Task: estimate the result of a mean-field microkinetic model on rev-vdW-DF2 (worse than guessing on published processes) for thermal ALD of rhodium on Rh(100) from (acetylacetonato)(1,5-cyclooctadiene)rhodium and Al(CH3)3 (doses: 10 Pa for 2 s then 100 Pa for 10 s, with 5 s purges, acac: acetylacetonate, cod: 1,5-cyclooctadiene) (remark: this model missed its lab check; the model has no sink for the precursor's carbon, so any that stays limits growth; no growth of Rh, with solid C favoured; that may be false, as this functional puts deposition too far uphill).
Answer: net GPC (Rh, 100 °C) 0.00 atoms/nm², net GPC (Rh, 200 °C) 0.00 atoms/nm², net GPC (Rh, 300 °C) 0.00 atoms/nm² and net GPC (Rh, 400 °C) 0.00 atoms/nm²